First-principles data

Q: What does r²SCAN give for a neutral H interstitial in FrYPo2 (P63/mmc) (32-atom cell, from the pure elements)?
A: The E$_{f}$ is 1.50 eV.

Q: What does PBEsol give for neutral antisite Pd on the Si sublattice (Pd$_{\mathrm{Si}}$) in Zr$_{2}$PdSi$_{2}$ (Immm, orthorhombic) (simulation box of 35 atoms)?
A: The mean density of states in a window of roughly ±0.4 eV centred on E$_{F}$ is 0.606 states/eV per atom.

Task: estimate the PBEsol result for BaSrTe$_{2}$ (R3m, rhombohedral).
Answer: softest optical mode frequency at q = 0 (negative if unstable) 74.98 cm⁻¹

Q: What does LDA give for Li$_{4}$ZrTiO$_{6}$ (C2, monoclinic)?
A: The m$_{e}$* is 1.00 mₑ.

Q: What does vdW-DF-cx give for B1 InSe?
A: The calculated band gap E$_{g}$ is 0.00 eV.
In experiments on InSe (phase not stated), the band gap is 1.32 eV (0 K).

Task: estimate the r²SCAN result for a substitutional As impurity at the P site (As$_{\mathrm{P}}$) (9-fold site) in Mn$_{3}$Ru$_{3}$ZnP$_{4}$ (P-6m2, hexagonal) (sublattice concentration 1/12).
Answer: cell parameter a 7.181 Å, unit cell dimension c 3.332 Å, mean distance between the dopant and its 9 nearest neighbours 2.541 Å and volumetric strain based on volume per atom 1.333 %

Q: What does LDA give for a substitutional Ti impurity at the In site (Ti$_{\mathrm{In}}$) in a sheet of InSbSe$_{3}$ (sublattice concentration 1/4) (remark: doubtful)?
A: The E$_{vac}$ − E$_{F}$ is 5.07 eV.

Task: estimate the LDA result for a sheet of W2N3.
Answer: mean density of states in a window of roughly ±0.4 eV centred on E$_{F}$ 0.417 states/eV per atom